{"compound": "GeSi3", "space_group": "No. 115", "system": "Mg interstitial defect, atomically ordered alloy", "method": "HSE06", "distance from the Mg atom to its nearest neighbour, Si (charge +2) [Å]": 2.52, "distance from the Mg atom to its nearest neighbour, Si (charge +1) [Å]": 2.52}